Simulation summary

When rhombohedral CrHfN₄Ti₂ in R3m (at 8 GPa) is calculated with GGA-PBEsol, the change in volume is -2.626 %.
When tetragonal strontium molybdate (at 8 GPa) is calculated with HSE, the change in volume is -8.957 %.
We ran GGA-PBEsol on rhombohedral Eu₃SnTe₅Zn in R3m (at 2 GPa) and found that its change in volume is -4.186 %.
We ran r²SCAN on tetragonal O₆PbSrTi₂ in P4/mmm (at 4 GPa) and found that its change in volume is -1.990 %.
We ran r²SCAN on trigonal Al₉Cu₄Ni₂ in P-3m1 (at 10 GPa) and found that its change in volume is -6.570 %.
We ran r²SCAN+rVV10 on trigonal Hf₃Mo₂Se₉Te in P3m1 (at 0.5 GPa) and found that its change in volume is -1.428 %.
We ran GGA-PBEsol on CdMn3Se2Te2 in R3m (at 1.5 GPa) (remark: not the ground state) and found that its change in volume is -3.609 %.
When trigonal GeMgSe₃Zn in P3m1 (at 0.5 GPa) is calculated with HSE, the change in volume is -0.705 %.
We ran r²SCAN on rhombohedral Ge₃H₃O₆Sc in R3m (at 3 GPa) and found that its change in volume is -10.12 %.
When rhombohedral CY₃ in R-3m (at 1 GPa) is calculated with r²SCAN, the change in volume is -1.748 %.
When TiCoCu in I4mm (at 2.5 GPa) is calculated with r²SCAN, the change in volume is -1.505 %.
We ran r²SCAN on Nb5CN4 in R-3m (at 1.5 GPa) and found that its change in volume is -0.472 %.
When trigonal Co₁₀NbW in P312 (at 3 GPa) is calculated with r²SCAN, the change in volume is -1.297 %.
When tetragonal Ag₂CaSe₄ in I4₁/a (at 3 GPa) is calculated with r²SCAN, the change in volume is -6.498 %.
When rhombohedral Cl₃Ge in R-3 (at 3 GPa) is calculated with HSE06+D3, the change in volume is -22.17 %.
We ran HSE on Cu2InGaS4 in I-42m (at 4.5 GPa) and found that its change in volume is -6.402 %.
We ran r²SCAN on tetragonal ordered ScHf₂.₅Zr₀.₅N₄ in I4/mmm (at 2 GPa) and found that its change in volume is -0.733 %.
When rhombohedral ordered Hf₀.₇₅Ti₀.₂₅Se₂ in R-3m (at 6 GPa) is calculated with r²SCAN+D3(BJ), the change in volume is -11.55 %.
When NiAs-type NbS in P63/mmc (at 7.5 GPa) is calculated with r²SCAN, the change in volume is -3.670 %.
We ran r²SCAN on rhombohedral Pd₃Te₈ in R-3 (at 2 GPa) and found that its change in volume is -2.785 %.
When tetragonal Ba₂Hf₃O₉Sr in P4/mmm (at 3 GPa) is calculated with r²SCAN, the change in volume is -1.620 %.
We ran GGA-PBEsol on tetragonal AsGeNiZr in P4/nmm (at 8 GPa) and found that its change in volume is -4.907 %.
When Ir5CoAl4 in P4/mmm (at 10 GPa) is calculated with GGA-PBEsol, the change in volume is -3.564 %.
We ran r²SCAN+rVV10 on W2Pb2S5Se3 in P3m1 (at 0.5 GPa) and found that its change in volume is -1.401 %.
When trigonal ordered In₀.₆₂₅Ga₀.₃₇₅Te₀.₅Se₀.₅ in P3m1 (at 6 GPa) is calculated with HSE06+D3, the change in volume is -14.87 %.
When Hf3ZrSe3Te5 in P3m1 (at 4 GPa) is calculated with r²SCAN+D3(BJ), the change in volume is -9.773 %.
When ilmenite nickel titanate in R-3 (at 12 GPa) is calculated with r²SCAN, the change in volume is -5.148 %.
When rhombohedral Co₈TiY₃ in R3m (at 5 GPa) is calculated with r²SCAN (remark: doubtful), the change in volume is -3.623 %.
We ran r²SCAN+D3(BJ) on monoclinic C₇H₈Se in P2₁ (at 2 GPa) and found that its change in volume is -12.66 %.
We ran r²SCAN on tetragonal Pd₇W in I4/mmm (at 6 GPa) and found that its change in volume is -2.663 %.
When Pb2ZnSnTe4 in P4/mmm (at 1.5 GPa) is calculated with r²SCAN, the change in volume is -3.285 %.
We ran HSE on tetragonal Ba₂CuO₇Si₂ in P-42₁m (at 2 GPa) and found that its change in volume is -2.096 %.